formula, space group, case, functional, total spin magnetic moment of the cell [Bohr magnetons], maximum atom-resolved spin moment [Bohr magnetons]
HfZrSi2O8, "I-4, #82", "F_O (site 1 of 2), 1 of 16 replaced", r²SCAN, 1, 0.333